Calculated properties

Formula  Space group  Functional  Remark  ΔH_f [eV atom⁻¹]
TiSiC2  P3m1  PBEsol  -  -0.13
B2 ZnTi  Pm-3m  PBE  -  -0.19
Sn2Ge5Se7  C2/m  PET-OMAD-S (machine-learned potential)  -  -0.29
L10 NiFe  P4/mmm  PET-OMat-S (machine-learned potential)  -  -0.06
Co2CaSe4  Fd-3m  r2SCAN  -  -0.65
AgCu2Sn  Pmm2  PBE  -  0.09
NiLuGe  Pnma  PBE  -  -0.81
CuCoZr2  Pm  r2SCAN  doubtful: it includes the strain energy of another functional's geometry  -0.19